Formula; Symmetry; Case; Method; Remark; Result
Ba2IrZnO6; Fm-3m; Cl at the O position (Cl_O), 1 in every 18 substituted; r²SCAN+D3(BJ)-ATM; not the ground state; "net magnetic moment of the simulation cell (spin only) 8 μB; largest local magnetic moment (spin contribution) 1.297 μB"
Sn2OF5; C2/m; N at the O position (N_O), 1 in every 4 substituted; GGA-PBEsol; doubtful; "net magnetic moment of the simulation cell (spin only) 0.154 μB; largest local magnetic moment (spin contribution) 0.024 μB"
CuGa4AlTe8; P-42m; Si substituting for Ga, 1 in 8; HSE12; doubtful; "net magnetic moment of the simulation cell (spin only) 0.000 μB; largest local magnetic moment (spin contribution) 0.000 μB"
Ni6InSn; P4/mmm; neutral In vacancy defect (Vac_In), 32 atoms per supercell; r²SCAN; doubtful; net magnetic moment of the simulation cell (spin only) 7.061 μB
BeLa3CrS7; P6_3; neutral O interstitial (O_i), 24 atoms per supercell; LDA+U+SOC; not the ground state; "net magnetic moment of the simulation cell (spin only) 5.999 μB; largest local magnetic moment (spin contribution) 3.152 μB; maximum on-site orbital magnetic moment (absolute value) 0.020 μB"
cubic CaSiO3 perovskite; Pm-3m; Re at the Si position (Re_Si), 1 in every 8 substituted; r²SCAN; -; "net magnetic moment of the simulation cell (spin only) 3 μB; largest local magnetic moment (spin contribution) 1.553 μB"
wurtzite ZnTe; -; Ni at the Zn position (Ni_Zn), 1 in every 18 substituted; PBEsol+SOC; doubtful: the moment doesn't fit the electron count, so bands are partly filled on this k-mesh; "net magnetic moment of the simulation cell (spin only) 1.666 μB; largest local magnetic moment (spin contribution) 0.877 μB; maximum on-site orbital magnetic moment (absolute value) 0.089 μB"
Sn7Si9; Cm; neutral Sn vacancy defect (Vac_Sn) (site 5 of 7), 48 atoms per supercell; r²SCAN; doubtful: the moment doesn't fit the electron count, so bands are partly filled on this k-mesh; "net magnetic moment of the simulation cell (spin only) 0.667 μB; largest local magnetic moment (spin contribution) 0.115 μB"
zinc-blende BeS; F-43m; Co at the Be position (Co_Be), 1 in every 27 substituted; DSH; -; "net magnetic moment of the simulation cell (spin only) 3 μB; largest local magnetic moment (spin contribution) 2.679 μB"
eulytine-type Bi4Ge3O12; -; Si at the Bi position (Si_Bi), 1 in every 8 substituted; GGA-PBEsol; -; "net magnetic moment of the simulation cell (spin only) 1 μB; largest local magnetic moment (spin contribution) 0.163 μB"
PtPd3Ni4; C2/m; Au at the Pd position (Au_Pd) (next to 8 Ni and 4 Pd), 1 in every 12 substituted; r²SCAN; doubtful: the cells may differ in a second way, such as a distortion that only some of them made, so their differences needn't come from the stated change; "net magnetic moment of the simulation cell (spin only) 19.8 μB; largest local magnetic moment (spin contribution) 0.998 μB"
Hf3Sn2S2Se8; P-3m1; neutral Se vacancy defect (Vac_Se) (site 4 of 4), 45 atoms per supercell; r²SCAN+D3(BJ)-ATM; doubtful: the moment doesn't fit the electron count, so bands are partly filled on this k-mesh; "net magnetic moment of the simulation cell (spin only) 1.556 μB; largest local magnetic moment (spin contribution) 0.238 μB"
La2PbTiO6; R3; Cu at the Pb position (Cu_Pb), 1 in every 4 substituted; EV93; -; "net magnetic moment of the simulation cell (spin only) 0.998 μB; largest local magnetic moment (spin contribution) 0.455 μB"
Sr2SnO4; P42/ncm; Cu substituting for Sn, 1 in 4; GGA-PBEsol; doubtful: the moment doesn't fit the electron count, so bands are partly filled on this k-mesh; "net magnetic moment of the simulation cell (spin only) 0.778 μB; largest local magnetic moment (spin contribution) 0.312 μB"
BaBiBO4; P-1; neutral B vacancy defect (Vac_B), 28 atoms per supercell; GGA-PBEsol; -; "net magnetic moment of the simulation cell (spin only) 1 μB; largest local magnetic moment (spin contribution) 0.486 μB"
dittmarite-type KH2CoPO5; -; Ge at the P position (Ge_P), 1 in every 4 substituted; r²SCAN; -; "net magnetic moment of the simulation cell (spin only) 13 μB; largest local magnetic moment (spin contribution) 2.774 μB"
Na2LaSbTe4; P2/m; Bi at the Te position (Bi_Te) (next to 1 La, 3 Na and 2 Sb), 1 in every 16 substituted; BEEF-vdW; -; "net magnetic moment of the simulation cell (spin only) 0.987 μB; largest local magnetic moment (spin contribution) 0.272 μB"
hexagonal YGaO3; P63cm; Pb substituting for Ga, 1 in 6; DSH; doubtful; "net magnetic moment of the simulation cell (spin only) 0.500 μB; largest local magnetic moment (spin contribution) 0.135 μB"
CdHg5S6; P1; neutral Hg vacancy defect (Vac_Hg) (site 3 of 3), 24 atoms per supercell; r²SCAN+D4; -; "net magnetic moment of the simulation cell (spin only) 0.000 μB; largest local magnetic moment (spin contribution) 0.000 μB"
wolframite InTaO4; -; Ca at the In position (Ca_In), 1 in every 4 substituted; DFT-LDA; -; "net magnetic moment of the simulation cell (spin only) 0.932 μB; largest local magnetic moment (spin contribution) 0.089 μB"
HP2-SiS2; -; Re at the Si position (Re_Si) (site 3 of 3), 1 in every 12 substituted; vdW-DF-cx; -; "net magnetic moment of the simulation cell (spin only) 1 μB; largest local magnetic moment (spin contribution) 0.619 μB"
Ba2In2O5; P4/mmm; Cd at the In position (Cd_In), 1 in every 8 substituted; GGA-PBEsol; doubtful: the moment doesn't fit the electron count, so bands are partly filled on this k-mesh; "net magnetic moment of the simulation cell (spin only) 0.539 μB; largest local magnetic moment (spin contribution) 0.062 μB"
Bi2Si3O9; P6_3/m; Cr at the Bi position (Cr_Bi), 1 in every 4 substituted; BLYP+U; -; "net magnetic moment of the simulation cell (spin only) 3 μB; largest local magnetic moment (spin contribution) 2.861 μB"
KZnSb; P-6m2; Al at the Zn position (Al_Zn), 1 in every 8 substituted; HLE16; doubtful: the moment doesn't fit the electron count, so bands are partly filled on this k-mesh; "net magnetic moment of the simulation cell (spin only) 0.737 μB; largest local magnetic moment (spin contribution) 0.132 μB"